InAlPSb (R3m), neutral P vacancy, 28-atom cell / WC (remark: doubtful) / net spin moment of the cell 0.228 μB / largest spin moment on one atom 0.029 μB
Cs2NiO2 (I4/mmm), Pt substituting for Ni, 1 in 5 / DFT-PBEsol / net spin moment of the cell 6.001 μB / largest spin moment on one atom 1.180 μB
Mg4SSeTe2 (Pm, no. 6), Bi substituting for Se, 1 out of 4 / PBE+D3(BJ) (remark: doubtful) / net spin moment of the cell 0.333 μB / largest spin moment on one atom 0.173 μB
ordered Ge1.5Si1.5N4 (Pm, no. 6), O substituting for N (site 4 of 8), 12.5% O doping / PW91 / net spin moment of the cell 1 μB / largest spin moment on one atom 0.449 μB
Li2TaNbO6 (R3, no. 146), Ti substituting for Nb, 1 out of 4 / DFT-PBE / net spin moment of the cell 0.999 μB / largest spin moment on one atom 0.072 μB
Sc4In3N7 (R-3m, no. 166), Ti substituting for Sc (site 2 of 2), 25% Ti doping / PBE+D2 (remark: doubtful) / net spin moment of the cell 0.156 μB / largest spin moment on one atom 0.076 μB
Ga3PAs2 (P3m1, no. 156), neutral P vacancy defect, 24 atoms/cell / WC (remark: doubtful) / net spin moment of the cell 0.186 μB / largest spin moment on one atom 0.011 μB
YLuSi2O7 (C2, no. 5), N substituting for O (site 3 of 4), 4.76% N doping / revPBE / net spin moment of the cell 1 μB / largest spin moment on one atom 0.657 μB
In2GaAlO6 (P-6m2, no. 187), P substituting for O (next to 3 Al), 1 out of 18 / DFT (LDA) / net spin moment of the cell 0.943 μB / largest spin moment on one atom 0.488 μB
Zn2Ti3O8 (R-3m, no. 166), neutral antisite Zn on the Ti sublattice, 26 atoms/cell / DFT (LDA) / net spin moment of the cell 1.965 μB / largest spin moment on one atom 0.353 μB
CdZn7S8 (P3m1), Li substituting for Cd, 1 in 4 / r²SCAN+D3(BJ)-ATM (remark: doubtful: the moment doesn't fit the electron count, so bands are partly filled on this k-mesh) / net spin moment of the cell 0.555 μB / largest spin moment on one atom 0.074 μB
BST 50/50 (BaSrTi2O6) (I4mm, no. 107), neutral Ti vacancy defect, 30 atoms/cell / DFT-PBEsol (remark: doubtful: the moment doesn't fit the electron count, so bands are partly filled on this k-mesh) / net spin moment of the cell 3.753 μB / largest spin moment on one atom 0.459 μB
alpha-MgCl2 (R-3m), Se substituting for Cl, under +2% of biaxial strain in the (0001) plane, 12.5% Se / DFT (LDA) / net spin moment of the cell 1 μB / largest spin moment on one atom 0.529 μB
w-aluminium nitride, neutral N vacancy defect, 36 atoms/cell / DFT-PBEsol / net spin moment of the cell 1 μB / largest spin moment on one atom 0.024 μB
rhombohedral aluminium carbide, neutral C vacancy defect (6-fold site), -1.5% biaxial strain in the (0001) plane, 28-atom supercell / BLYP (remark: doubtful) / net spin moment of the cell 0.062 μB
ordered Zr0.5Ti0.5O2 (I-4m2, no. 119), In substituting for Ti, 1 out of 5 / DFT-PBE / net spin moment of the cell 0.999 μB / largest spin moment on one atom 0.164 μB
KNaH2S2 (Pm, no. 6), neutral H vacancy defect (site 2 of 2), 36 atoms/cell / DFT (r2SCAN) / net spin moment of the cell 1 μB / largest spin moment on one atom 0.661 μB
Ba2HfZrO6 (P4/mmm), F substituting for O (next to 1 Hf and 1 Zr), 16.7% F / DFT-PBE (remark: doubtful) / net spin moment of the cell 0.390 μB / largest spin moment on one atom 0.199 μB
cadmium aluminum oxide (CdAl2O4) (I41/amd, no. 141), Cu substituting for Cd, 1 out of 4 / RPBE / net spin moment of the cell 1 μB / largest spin moment on one atom 0.594 μB
Cd3S2Se (C2, no. 5), Bi substituting for Se, 1 out of 4 / PBE+D3(BJ) (remark: doubtful) / net spin moment of the cell 0.222 μB / largest spin moment on one atom 0.050 μB
Sb2Te3, neutral Te-on-Sb antisite in a sheet, 35-atom cell / LAK (remark: doubtful) / net spin moment of the cell 0.500 μB / largest spin moment on one atom 0.083 μB
Ba2CaWO6 (I4/m), neutral Ba vacancy, 30-atom cell / DFT (LDA) / net spin moment of the cell 2 μB / largest spin moment on one atom 0.411 μB
Al2BAs3 (P3m1, no. 156), Ge substituting for B (site 2 of 2), 1 out of 6 / DFT-PBE (remark: doubtful) / net spin moment of the cell 0.346 μB / largest spin moment on one atom 0.040 μB
Cd6TeS3Se2 (Cm, no. 8), neutral Cd vacancy defect (site 6 of 6), 36 atoms/cell / HSE03 (remark: doubtful) / net spin moment of the cell 2 μB